Within r²SCAN, CdZnSSe [P3m1] (+0.75% biaxial strain in the (0001) plane) is found to have an orientationally averaged effective hole mass (harmonic average) of 0.392 m₀, a strain-induced change in total energy of 0.735 meV/atom and a mean in-plane stress (negative in compression) of 0.788 GPa.
Sr2HfTiO6 [P4/mbm] was studied in PBEsol (remark: doubtful), where its orientationally averaged effective hole mass (harmonic average) equals 1.718 m₀.